DFT results

bare Ru(0001) surface, reaction SiMe3(NEt2) → C7H18NSi* + H* (by C-H scission; SiMe3(NEt2) = (diethylamino)trimethylsilane), 1.01 nm² supercell, gas pressure 10 Pa | transition-state theory on optB88-vdW//r²SCAN+rVV10 (remark: r2SCAN+rVV10 missed its lab check on sticking probabilities; assumes that the H is carried off) | log10 of the net rate per site in s⁻¹ at 150 °C, ignoring competing reactions 4.1 | log10 of the net rate per site in s⁻¹ at 250 °C, ignoring competing reactions 3.0 | log10 of the net rate per site in s⁻¹ at 350 °C, ignoring competing reactions 2.1 | log10 of the net rate per site in s⁻¹ at 450 °C, ignoring competing reactions 1.4